- barium monoxide in F-43m, cubic: r²SCAN atomic volume 26.0 Å3/atom
- CuRh2Pt in I4/mmm: PBEsol atomic volume 13.4 Å3/atom
- Pt6Zn2N in Fm-3m, cubic: HISS atomic volume 14.2 Å3/atom
- Y3RhAl3Sn2 in P-62m: optB88-vdW atomic volume 21.9 Å3/atom
- tungsten digermanide in I4/mmm, tetragonal, uniaxial strain ε = +0.5% along [110]: PBEsol atomic volume 15.0 Å3/atom
- Ag4TiTe2S2 in C2, monoclinic: HSE06 atomic volume 26.0 Å3/atom
- W4Nb2C3Si3 in P3m1, trigonal: PBEsol atomic volume 12.7 Å3/atom
- NbVSe5 in C2, monoclinic: PBEsol atomic volume 21.1 Å3/atom
- GaCl2I in C2/m, monoclinic, 4.5 GPa: HSE06+D3 atomic volume 26.9 Å3/atom
- VZr2Se5S in Cm, monoclinic: rVV10 atomic volume 23.8 Å3/atom
- Al3Ga2Sb2As3 in Cm: HSE06 atomic volume 25.2 Å3/atom
- Zr3As4 in I-43d, cubic: mBEEF atomic volume 19.0 Å3/atom